Simulation summary

| compound | case | theory | remark | core-level C 1s binding-energy shift (relative to C bonded to 2 H and 2 C in gaseous Ir(EtCp)(cod), a mean over 5 such atoms) [eV] |
|---|---|---|---|---|
| (101) surface of α-cristobalite SiO2 with a single-silanol density of 4.9 nm⁻² | C atom (in a molecule with no bond to the surface; bonded to 2 H and 2 C; one of 5 alike) of intact adsorbed (1,5-cyclooctadiene)(ethylcyclopentadienyl)iridium, adsorbed at an areal density of 0.61/nm² | PBEsol ΔSCF on r2SCAN+rVV10 geometries | not checked against measurements | 0.01 |